First-principles data

According to GGA-PBEsol, La-doped rutile TiO2 with 2 La replacing Ti and 1 O vacancy per 8 formula units ((101) film with in-plane lattice fixed to MoO2, most favorable arrangement found, P1 symmetry, in the ideal rutile frame, one domain, fixed-cell response at 0 K) (remark: the same calculation in r2SCAN+rVV10 missed its lab check; the rutile cell is probably only metastable; the rutile cell is partly reconstructed; for one orientation of the dopants; undoped rutile TiO2 comes out much too soft) has an average static dielectric constant of 24.2, a static dielectric constant perpendicular to the film of 32.2, a static relative permittivity along the a axis of 22.5, a b-axis static dielectric constant of 21.0 and a c-axis static dielectric constant of 29.1. According to r²SCAN-D4/SMD//B3LYP-D4 with 12 explicit outer waters, the complexation equilibrium [Ru(H2O)6]²⁺ + C3H2O4²⁻ ⇌ [Ru(C3H2O4)(H2O)4] + 2 H2O in water (ligand, in any protonation state: malonate) (remark: the same calculation in ωB97M-V/SMD missed its lab check; the method's mean absolute error on like measurements is 1.9 log units; a structure keeps a stray imaginary mode) has a log10 of the stability constant at 25 °C of 10.5. According to detailed balance with unit sticking on RPBE//rev-vdW-DF2, MoBr3 adsorbed on the Si-terminated Mo3Si(110) surface (remark: the same calculation in rev-vdW-DF2 missed its lab check on binding energies) has a log10 of the desorption rate constant in s⁻¹ at 200 °C of -10.3, a log10 of the desorption rate constant in s⁻¹ at 300 °C of -5.3 and a log10 of the desorption rate constant in s⁻¹ at 400 °C of -1.9. At the r²SCAN on r²SCAN+rVV10 geometries level, a slab model of the orthorhombic Pca21 ZrO2 (001) surface (free-standing, 6 cation layers) (bulk polarization along c, both surfaces with 3 H2O adsorbed apiece per 27 Å² cell, surface polarity assigned as cleaved) (remark: the same calculation in r2SCAN+rVV10 missed its lab check; the film left that phase as it relaxed, and what it became depends on the search; rough, as the bare film leaves this phase) shows an adsorption energy per H2O relative to the bare film (negative if favorable) of -1.178 eV. At the r²SCAN+rVV10 level, a bilayer of WSSe (S-W-Se from the bottom) on MoSSe (S-Mo-Se from the bottom) sliding from AbA BcB to AbA CaC stacking (stacking listed bottom to top, anions in uppercase, layers strained to a common in-plane lattice constant) (remark: not checked against measurements) shows a lattice parameter of 3.236 angstrom, a biaxial strain of the MoSSe (S-Mo-Se from the bottom) layer of 0.02 %, a magnitude of the electrostatic potential step across a lone MoSSe layer on this lattice of 0.741 V, a biaxial strain of the WSSe (S-W-Se from the bottom) layer of -0.02 %, a magnitude of the electrostatic potential step across a lone WSSe layer on this lattice of 0.716 V and a change in the electrostatic potential step (top vacuum minus bottom vacuum) of 102.7 mV. According to ωB97M-V//r²SCAN+rVV10, the etch reaction MgO(s) + 2 HCl(g) + 2 CO(g) → MgCl2(CO)2(g) + H2O(g) of bulk solid MgO (space group Fm-3m) (remark: only r2SCAN+rVV10 has a lab check's verdict) has an overall reaction energy per atom removed of 0.70 eV. According to GGA-PBEsol, the point defect Si_Pt in platinum (remark: this method missed its lab check) has an Ω_rel of -2.5 Å³, a biaxial strain coefficient of the formation energy, (111) plane, tensile strain positive of 35 meV/% and a ∂E_form/∂ε for [100] uniaxial loading with free lateral relaxation, tensile strain positive of 8 meV/%. According to HSE06, an N dangling bond (backed by three Al) with S in place of the N near the interface of Al2O3 on Al0.25Ga0.75N(0001) (d = 1.3 Å into Al0.25Ga0.75N, interface 2: N-polar Al0.25Ga0.75N(000-1)/Al2O3) (remark: one site in one model) has a net spin magnetic moment in charge state 0 of 0.00 μ_B, a d(S–Al), shortest bond of the S atom, q = 0 of 2.231 angstrom and an IAO charge on the sulfur atom (q = 0) of -0.32 e. According to HSE06 ΔSCF on r²SCAN+rVV10 geometries, a C atom (bonded to H and 2 C; one of 4 alike) of intact adsorbed benzotriazole on amorphous Al2O3 with 7.2 OH groups/nm² (adsorbed at an areal density of 0.90/nm²) (remark: not checked against measurements; one small patch, and a learned potential made the glass; the surface is metastable, as it has a lower form) has a core-level C 1s binding-energy shift (relative to C bonded to H and 2 C in gaseous benzotriazole, 1.38 and 1.40 Å from its heavy neighbours) of 0.05 eV. At the r²SCAN+rVV10 level, WF6 adsorbed on the clean Rh(111) surface (associative (non-dissociative) adsorption at 1.01 nm⁻²) shows a shortest W_ads–Rh_surf bond distance of 2.35 angstrom, a shortest F_ads–Rh_surf bond distance of 2.07 angstrom and a largest adsorption-induced change in W-F bond length of 0.236 angstrom. According to DD-r²SCAN, a nearest-neighbor Sn_Ga–H_i pair in IGZO (space group P2/m, #10) (ordered cations, spin moment of 1 μB in the +1 charge state and 0 μB in the 0 charge state, with the 0 state in a metastable geometry) (remark: one charge is never the lowest (negative U); the pair isn't bound at some charges) has an ε(+1/0) − Ev of 3.13 eV and an Ec − ε(+1/0) of 0.95 eV. According to DLPNO-CCSD(T)/CBS//B3LYP-D4 plus ωB97M-V/SMD solvation, the aqueous cleavage of the Si-H bond of Si(OSiH3)(SiH3)(OH)-H (a cluster model of silicon with oxygen) by OH⁻ (3 additional explicit water molecules, 1 M etchant, associative mechanism) (remark: this method missed its lab check) has a Gibbs free energy of the reactant complex relative to the separated reactants at 25 °C of -16.7 kJ mol⁻¹, a Gibbs energy change at 25 °C on going from the separated reactants to transition state 1 (Si-O formation accompanied by 2 H transfers) of 35.4 kJ mol⁻¹, a G(first intermediate, adduct) − G(separated reactants) at 25 °C of 0.2 kJ mol⁻¹, a Gibbs free energy change ΔG on going from the separated reactants to the second TS (Si–H scission) at 25 °C of 35.8 kJ mol⁻¹, a ΔG(IM2) relative to isolated reactants (bond cleaved, new group on central atom, T = 25 °C) of 18.5 kJ mol⁻¹ and a Gibbs energy ΔG of the post-reactive complex relative to the reactants at infinite separation (25 °C) of -103.8 kJ mol⁻¹. According to ωB97X-D3(BJ), gaseous MoFCl4 (name: tetrachlorofluoromolybdenum) has a lowest Hirshfeld atomic spin density among the Cl atoms of 0.04 and a max. Hirshfeld spin on any one Cl atom of 0.08. At the harmonic transition-state theory on r²SCAN+rVV10//rev-vdW-DF2 level, the elementary step AlHF2* → AlHF* + F* at the Al/Ir-terminated (110) surface of IrAl (remark: the same calculation in rev-vdW-DF2 missed its lab check on barriers; the saddle has no imaginary mode on a rigid slab) shows a base-10 logarithm of the reactive sticking coefficient at 300 °C of 0.0. According to ωB97M-V/C-PCM//B3LYP-D4, the aqueous transformation of the reactants NH2OH and Ga(OH)2(NHGa(OH)2(H2O))(H2O) into the products Ga(OH)2(ONH2)(H2O) and Ga(OH)2(NH2)(H2O) (non-ionized species at 1 mol·L⁻¹ in pure water, solvent not modeled explicitly) (remark: checked against only a few measurements) has a ΔG of reaction (25 °C) of -30.5 kJ mol⁻¹. According to ωB97M-V//ωB97X-D3(BJ), the gas-phase reaction Al(CH3CH(CH3)O)(CH3)2 + SiH3NHSiH3 → Al(CH3CH(CH3)O)(N(SiH3)2)(CH3) + CH4 (second reactant: a molecular model of an imide bridge; surface modeled: silicon nitride) (remark: not checked against measurements) has a molar reaction enthalpy ΔrH at T = 298 K of -110.3 kJ mol⁻¹, a molar Gibbs energy change on reaction at 100 °C and a pressure of 1 bar of -89.2 kJ mol⁻¹, a molar Gibbs energy change on reaction at 200 °C and a pressure of 1 bar of -83.7 kJ mol⁻¹, a molar Gibbs energy change on reaction at 300 °C and a pressure of 1 bar of -78.1 kJ mol⁻¹ and a molar Gibbs energy change on reaction at 400 °C and a pressure of 1 bar of -72.6 kJ mol⁻¹. At the r²SCAN ΔSCF on r²SCAN+rVV10 geometries level, an N atom (bonded to 2 C and Hf, and to Hf of the surface; N-C 1.46 to 1.48 Å, N-Hf 2.34 Å, N-surface Hf 2.38 Å) of intact adsorbed HfCp(NMe2)3 on clean (-111)-oriented monoclinic HfO2 surface (adsorbed at an areal density of 0.76/nm²) (remark: its lab check passed, but had no case like this) shows a N 1s BE (vs. E_vac of the adsorbate-free surface, one-point calibration to experiment) of 403.27 eV. According to B2GP-PLYP-D3(BJ)//ωB97X-D3(BJ), the gas-phase dissociation SnMe(OH) → SnMe + OH (remark: not checked against measurements) has a bond strength (BDE, 0 K) of 3.93 eV. At the HISS level, an O-O dimer formed by self-trapped holes (peroxide, defect charge +2) in an amorphous oxide with cation ratio In:Ga:Zn = 1:3:2 (arithmetic mean over sites at the VB maximum) (remark: a learned potential made the glass; not checked against measurements, and a related check on crystals missed) shows an Ec − ε(+2/0) of 2.61 eV and an ε(+2/0) − Ev of 1.16 eV. According to r²SCAN-D4/SMD//B3LYP-D4 with no outer waters and a literature proton hydration energy, the aqueous [SnCl3(H2O)3]⁺/[SnCl3]⁻ redox couple (2 e⁻, 3 H2O released on reduction) (remark: the same calculation in ωB97M-V/SMD missed its lab check; the method's mean absolute error on like measurements is 0.26 V) has a standard reduction potential E° versus the standard hydrogen electrode of 0.56 V. At the r²SCAN + T-matrix and Boltzmann transport level, the point defect P_B in c-boron nitride (charge state 0, defect concentration 1×10²⁰ cm⁻³, T = 300 K, within the RTA) (remark: this method missed its lab check) shows a vibrational frequency below which modes carry 50% of the phonon heat flux of 6.0 THz and a cutoff phonon mean free path for 50% accumulation of κ_lat of 530 nm. According to r²SCAN ΔSCF on r²SCAN+rVV10 geometries, a C atom (in C5H7O2, which has no bond to the surface; bonded to 3 H and C; one of 2 alike) of reacted acetylacetone (enol) (split into C5H7O2 (with no bond to the surface) and H (on N)) on β-Si3N4(0001) (6.0 NH2/nm², 6.0 NH/nm²) (adsorbed at an areal density of 0.67/nm²) (remark: not checked against measurements; other products may be lower) has a C 1s core-level shift with respect to C bound to 3 H and one C in gas-phase acetylacetone, 1.49 Å from its non-hydrogen neighbour of -2.29 eV, an initial-state part of the C 1s shift (relative to C bonded to 3 H and C in gaseous Hacac, 1.49 Å from its heavy neighbour) of -1.34 eV and a final-state (screening) part of the C 1s shift (relative to C bonded to 3 H and C in gaseous Hacac, 1.49 Å from its heavy neighbour) of -0.95 eV. According to transition-state theory on optB88-vdW//r²SCAN+rVV10, the reaction [C5H14NSi]* + Hf(OtBu)4 → OtBu* + [C5H14NSi]Hf(OtBu)3* (Hf(OtBu)4 = tetrakis(tert-butoxo)hafnium) at a full inhibitor layer of (dimethylamino)trimethylsilane (bound by SiMe3(NMe2) → SiC5H14N* + ½ H2; 2.0 per nm²) on clean (110) facet of W (1.48 nm² supercell, gas pressure 10 Pa) (remark: not checked against measurements; from a constrained structure, not a true saddle; with estimated vibrations) has a log10[k(250 °C)/s⁻¹] for the adsorbed precursor state reacting of -17.6. According to RPBE, AlB2-type NbB2 (space group P6/mmm) (remark: not checked against measurements) has an a-axis ρ₀λ figure of merit in the constant-mean-free-path approximation of 6.18 ×10⁻¹⁶ Ω m², a ρλ along the c axis at constant λ of 6.03 ×10⁻¹⁶ Ω m² and a product of bulk resistivity and electron mean free path, averaged over current directions, with constant mean free path of 6.13 ×10⁻¹⁶ Ω m². At the CCSD(T)//ωB97X-D3(BJ) level, the gas-phase dissociation MnI(CO)2 → MnI(CO) + CO (remark: not checked against measurements; spin-contaminated) shows a bond strength (BDE, 0 K) of 0.69 eV. At the LAK on r²SCAN geometries level, an O atom (bonded to 2 In and 1 Ga; 2.53 Å from the defect) at interstitial H (charge -1; as a hydroxyl; nearest metals In at 2.6 Å, In at 2.6 Å, In at 3.2 Å, Ga at 3.2 Å and In at 3.3 Å) in amorphous indium gallium oxide with an atomic In:Ga ratio of 3:1 (remark: such values missed their lab check; a learned potential made the glass; it may ionize in a larger cell; metals trap two of the electrons, and in HSE06 such forms are almost never as stable as charge +1; the sign means little, as η is near 1) shows an electric quadrupole coupling constant C_Q of the O-17 nucleus of 3.96 MHz. At the r²SCAN level, Sb substituting for Si at the coincidence interface of C54 TiSi2(001) with Si-terminated 3C-SiC(111) (one solute atom per 0.59 nm², matched at 3:7 surface cells, rotated by 10.7°, SiC strained by 1.6% and 1%, with a the shortest axis and c the longest) (remark: this method missed its lab check; an idealized interface, with no sites tried inside the SiC) shows a change in ideal work of separation per segregant atom, Rice-Wang thermodynamic model, segregant on the TiSi2 fracture surface (negative if embrittling) of -1.45 eV and a solute effect on work of separation, ΔW_sep per unit area, solute on the TiSi2 cleavage surface of -0.39 J/m^2. At the RPBE ΔSCF on r²SCAN+rVV10 geometries level, a C atom (in C5H7CuO2; bonded to 3 H and C; C-C 1.51 Å) of the adsorbed product of the step Cu(acac)2 → Cu(acac)* + acac* on uncovered (0001) face of ruthenium (adsorbed at an areal density of 0.99/nm²) (remark: its lab check passed, but had no case like this; the product may have lower forms) shows a C 1s BE (vs. EF, one-point calibration to experiment) of 284.81 eV. According to LAK on r²SCAN geometries, an O atom (bonded to 2 In and 2 Zn at 1.92 to 2.26 Å) in amorphous In-Ga-Zn oxide (In:Ga:Zn = 2:1:2) (defect-free, quenched sample 2) (remark: such values missed their lab check; a learned potential made the glass) has an electric quadrupole coupling constant C_Q of the O-17 nucleus of 1.04 MHz. At the r²SCAN with semicore states level, an O atom (bonded to 3 Ga at 1.85 to 1.97 Å) in amorphous gallium zinc oxide with an atomic Ga:Zn ratio of 2:1 (pristine, quenched model 2) (remark: such values missed their lab check; a learned potential made the glass) shows an electric quadrupole coupling constant C_Q of the O-17 nucleus of 5.14 MHz. According to RPBE on r²SCAN+rVV10 geometries, one Ti atom on free-standing pristine monolayer GaSe (remark: the same calculation in r2SCAN+rVV10 missed its lab check; the highest hop lies on one face, not in the crossing) has an ETS (through-sheet penetration, free atom = 0) of -1.01 eV. According to r²SCAN+rVV10, the reaction Si-C + H2O → Si-OH + H-C of one molecule with one Si-C bond in amorphous Si36N22C28H54 (SiCN:H, [H] = 39 at.%) (r(Si–C) = 1.91 Å, one bond selected for low ETS, attacked Si CN = 1 (N) + 3 (C), leaving C CN = 4 (Si), θ(Si–C–Si) = 99°/102°/108° to this bond) (remark: the glass is a bond-switching model; other bonds change too; the highest of 3 saddles; rough, as the saddle's unstable mode wasn't resolved) has a ZPE correction to the TS energy (relative to the gas-phase molecule and the empty glass) of 0.09 eV.